Simulation summary

Crystal, Space group, Case, Method, Remark, E_form [eV]
tetragonal FeCoSn4, I422, "neutral missing Sn atom, 24-atom cell, μ_i = μ_i(pure element)", MACE-MPA-0 (machine-learned potential), -, 1.1
rhombohedral PbCd5Se6, R3, "neutral missing Se atom (site 3 of 4), 24-atom cell, μ_i = μ_i(pure element)", optB86b-vdW, doubtful: it includes the strain energy of another functional's geometry, 2.2
ZrWMoS6, -, "neutral missing S atom (next to 1 Mo and 2 Zr) in a sheet, 27-atom cell, μ_i = μ_i(pure element)", mBEEF, doubtful: it includes the strain energy of another functional's geometry, 2.2
cubic Mn2FeAs, F-43m, "neutral missing Mn atom (next to 4 As and 4 Mn), 32-atom cell, μ_i = μ_i(pure element)", optB88-vdW, doubtful: it includes the strain energy of another functional's geometry, -0.4
rhombohedral Ti2W2C3, R3m, "neutral W-on-Ti antisite (6-fold site), 28-atom cell, μ_i = μ_i(pure element)", MS1, doubtful: it includes the strain energy of another functional's geometry, 1.7
tetragonal FeCoNi2, P4/mmm, "neutral missing Ni atom, 32-atom cell, μ_i = μ_i(pure element)", PET-OMat-S (machine-learned potential), -, 2.0
triclinic Hf6C3N2O, P-1, "neutral missing C atom (site 2 of 2), 36-atom cell, μ_i = μ_i(pure element)", r2SCAN+D3(BJ)+SOC, doubtful: it includes the strain energy of another functional's geometry, 3.0
tetragonal GeSi4, I-4m2, "neutral missing Si atom (site 2 of 5), 50-atom supercell, Si-rich conditions", r2SCAN, -, 4.0
tetragonal In5Ga3Te8, I4/mmm, "neutral In-on-Te antisite (next to 1 Ga and 5 In), 32-atom cell, μ_i = μ_i(pure element)", r2SCAN, -, 0.9
orthorhombic Mg14NiSn, Amm2, "neutral missing Mg atom (site 2 of 7), 32-atom cell, μ_i = μ_i(pure element)", HSE06, doubtful: it includes the strain energy of another functional's geometry, 0.8
CoCuAl6, Pmmm, "neutral Co vacancy, 32-atom cell, from the pure elements", r2SCAN+rVV10, -, 1.3
PbSn3Te4, Cmmm, "neutral Te-on-Sn antisite (site 2 of 2), 32-atom cell, from the pure elements", SOGGA, doubtful: it includes the strain energy of another functional's geometry, 1.4
monoclinic ScIn4AlN6, C2, "neutral Al-on-In antisite (site 4 of 4), 36-atom cell, μ_i = μ_i(pure element)", r2SCAN, -, -2.7
orthorhombic HfTi2SiO8, Cmm2, "neutral missing O atom (next to 1 Hf and 2 Ti), 48-atom cell, μ_i = μ_i(pure element)", PBEsol, -, 5.7
Zn6S2SeTe3, Cm, "neutral O interstitial, 36-atom cell, from the pure elements", HSE06, doubtful: it includes the strain energy of another functional's geometry, -0.2
orthorhombic Ga6PAs3Sb2, C222, "neutral missing Sb atom, 24-atom cell, μ_i = μ_i(pure element)", HSE06, doubtful: it includes the strain energy of another functional's geometry, 3.1
tetragonal FePt2Ga, I4/mmm, "neutral missing Pt atom, 32-atom cell, μ_i = μ_i(pure element)", PET-OMat-S (machine-learned potential), -, 1.5
Ti5Ru6Al, Immm, "neutral Ru vacancy (next to 1 Al and 7 Ti), 24-atom cell, from the pure elements", r2SCAN, -, 3.3
Hf2GaC, R3m, "neutral Hf vacancy (site 2 of 2), 28-atom cell, from the pure elements", PBEsol, -, 5.4
monoclinic Sc6AsP2Sb3, C2/m, "neutral missing Sb atom (site 1 of 2), 36-atom cell, μ_i = μ_i(pure element)", LDA, doubtful: it includes the strain energy of another functional's geometry, 2.8
rhombohedral Sn2Ge3SiN8, R3m, "neutral missing Sn atom (4-fold site), 28-atom cell, μ_i = μ_i(pure element)", r2SCAN+D3(BJ), -, 8.1
orthorhombic SrGe2, Pnma, "neutral missing Ge atom (site 1 of 3), 24-atom supercell, Ge-rich conditions", MACE-MPA-0+D3(BJ) (machine-learned potential), -, 1.0
orthorhombic Ga5NAs4, Imm2, "neutral missing As atom (site 1 of 2), 30-atom cell, μ_i = μ_i(pure element)", r2SCAN+SOC, doubtful: it includes the strain energy of another functional's geometry, 3.0
tetragonal La5Zn3, P4/mmm, "neutral Zn self-interstitial, 32-atom supercell, Zn-rich conditions", MACE-MPA-0 (machine-learned potential), doubtful, 0.4